Calculations on tetragonal CsF4La (space group P4/mmm, No. 123) with r2SCAN+rVV10 yield a magnetization M of 0.00 μ_B/atom.
Calculations on Si2ON2 (space group Cmc21) with r2SCAN+rVV10 yield a magnetization M of 0.00 μ_B/atom.
With r2SCAN+U, we obtain for monoclinic Co2Fe2HfMnO8 (space group C2/m, No. 12) a magnetization M of 0.64 μ_B/atom.
Calculations on triclinic strontium yttrium ruthenate (space group P1, No. 1) with DFT-r2SCAN yield a magnetization M of 0.00 μ_B/atom.
With r2SCAN+U, we obtain for Fe3CrO6 (space group P1) a magnetization M of 0.20 μ_B/atom.
With DFT-r2SCAN, we obtain for MoFe3GaAl (space group P4/nmm) (remark: the magnetic order is undecided) a magnetization M of 0.00 μ_B/atom.
Calculations on 2H-AuAlO2 (space group P63/mmc) with DFT-r2SCAN yield a magnetization M of 0.00 μ_B/atom.
Calculations on rhombohedral CrCsN4W (space group R-3m, No. 166) with DFT-r2SCAN yield a magnetization M of 0.14 μ_B/atom.
Calculations on AgNbCl6 (space group P312) with vdW-DF-cx yield a magnetization M of 0.00 μ_B/atom.
Calculations on orthorhombic lead(II) oxide (space group Aem2, No. 39) with optB86b-vdW yield a magnetization M of 0.00 μ_B/atom.
Calculations on monoclinic lead sesquioxide (space group P21/c, No. 14) with DFT-r2SCAN yield a magnetization M of 0.00 μ_B/atom.
With r2SCAN+U, we obtain for KCrCl3 (space group Pnma) a magnetization M of 0.80 μ_B/atom.
With DFT-PBE, we obtain for monoclinic GeNaO5Sb (space group C2/c, No. 15) a magnetization M of 0.00 μ_B/atom.
Calculations on Tl2SnAs2S6 (space group P-3) with rev-vdW-DF2 yield a magnetization M of 0.00 μ_B/atom.
Calculations on orthorhombic CsO6TeV (space group Ima2, No. 46) with r2SCAN+U yield a magnetization M of 0.00 μ_B/atom.
Calculations on cubic Cu3Li5S4 (space group P-43m, No. 215) with r2SCANh yield a magnetization M of 0.00 μ_B/atom.
With HSEsol, we obtain for orthorhombic CsF2IO2 (space group Pca21, No. 29) a magnetization M of 0.00 μ_B/atom.
With DFT-r2SCAN, we obtain for orthorhombic AlO6OsSr2 (space group Cmmm, No. 65) a magnetization M of 0.26 μ_B/atom.
With DFT-r2SCAN, we obtain for tetragonal LaPt2SiSn (space group P4/nmm, No. 129) a magnetization M of 0.00 μ_B/atom.
With DFT-PBE, we obtain for KNaTe (space group Pnma) a magnetization M of 0.00 μ_B/atom.
Calculations on trigonal La2MoO6 (space group P-3, No. 147) with DFT-r2SCAN yield a magnetization M of 0.00 μ_B/atom.
Calculations on orthorhombic Ba3O6Sn (space group Cmmm, No. 65) with DFT-HSE06 yield a magnetization M of 0.00 μ_B/atom.
Calculations on rhombohedral As2Mn5O12 (space group R-3, No. 148) with DFT-r2SCAN yield a magnetization M of 0.00 μ_B/atom.
With DFT-r2SCAN, we obtain for monoclinic AgCl6Li2Lu (space group C2, No. 5) a magnetization M of 0.00 μ_B/atom.